Formula, Space group, System, Method, Surface energy [J/m2]
Li2Mg2Ag5(1 -1 2), P-1, -, r2SCAN, 0.85
Au2Sb3, R-3m, (10-11) surface, r2SCAN+D4, 0.53
Sr3ZnNb2O9, P-3m1, (10-10) surface, r2SCAN, 1.02
D024 TiNi3(20-21), -, no spin, r2SCAN, 2.71
In2SnBr6(20-25), R3, -, r2SCAN+rVV10, 0.24
Gd7Pt2Te2(0 0 1), Imm2, -, r2SCAN+rVV10, 0.98
NbMnSi(10-11), P-62m, -, r2SCAN, 2.53
Mn3Pt(10-11), P63/mmc, -, r2SCAN, 1.76
ScCo2GeC(1 1 2), Cmcm, no spin, r2SCAN, 1.75
Pb16Zr12Ti3RuO48, P1, (101) surface, r2SCAN, 0.83
FeCo4Al3(3 2 1), Im-3m, -, r2SCAN, 2.66
Ti2N (dititanium nitride), P-31m, (11-21) slab, r2SCAN, 2.01
C15 ScAl2, Fd-3m, (111) surface, r2SCAN+rVV10, 1.58
Cu2In2SeS3(1 1 0), C2, -, r2SCAN+rVV10, 0.63
Ba6Ga2O8(O2), I4/m, (1 1 2) slab, r2SCAN, 0.58
Ag2HgGeSeS3(1 1 -1), Cm, -, r2SCAN, 0.32